First-principles data

| Formula | Case | Functional | Remark | Quadrupole coupling C_Q of ²H [MHz] | Field-gradient asymmetry η |
|---|---|---|---|---|---|
| amorphous In-Ga-O with In:Ga = 1:2 | H atom (of a hydroxyl; nearest O at 0.976 and 2.05 Å; its O has Ga at 1.92 Å (which has 4 O), In at 2.13 Å (6 O)) at interstitial H (charge +1; as a hydroxyl; nearest metals Ga at 2.5 Å, In at 2.6 Å, Ga at 2.7 Å, Ga at 2.8 Å and In at 3.2 Å) | LAK on r²SCAN geometries | such values missed their lab check, which had only other elements; a learned potential made the glass | 0.260 | 0.08 |
| amorphous In-Ga-O with In:Ga = 2:1 | H atom (of a hydroxyl; nearest O at 0.998 and 1.79 Å; its O has In at 2.12 Å (which has 6 O), In at 2.17 Å (6 O), In at 2.34 Å (6 O)) at interstitial H (charge +1; as a hydroxyl; nearest metals In at 2.4 Å, In at 2.4 Å, In at 2.7 Å, Ga at 2.7 Å and Ga at 2.9 Å) | HSE06 on r²SCAN geometries | such values missed their lab check, which had only other elements; a learned potential made the glass | 0.200 | 0.08 |
| amorphous In-Ga-Zn oxide (In:Ga:Zn = 1:2:1) | H atom (of a hydroxyl; nearest O at 0.970 and 2.20 Å; its O has Ga at 1.93 Å (which has 5 O), Ga at 1.93 Å (4 O)) at interstitial H (charge +1; as a hydroxyl; nearest metals Ga at 2.5 Å, Ga at 2.5 Å, Zn at 2.9 Å, In at 3.0 Å and In at 4.0 Å) | HSE06 on r²SCAN geometries | such values missed their lab check, which had only other elements; a learned potential made the glass; includes a lasting rearrangement of the glass | 0.283 | 0.09 |
| amorphous phase of In-Ga-Zn-O with 5:1:6 cation stoichiometry | H atom (neighbours In at 1.96 Å (which has 5 O), In at 2.01 Å (5 O); nearest O at 2.71 and 2.88 Å) at an O vacancy holding one H (charge +1; as H on metal; the missing O was bonded to 3 In; nearest metals In at 2.1 Å, In at 2.3 Å, In at 2.5 Å, Zn at 3.4 Å and In at 3.5 Å) | DFT-r2SCAN | such values missed their lab check, which had only other elements; a learned potential made the glass | 0.044 | 0.28 |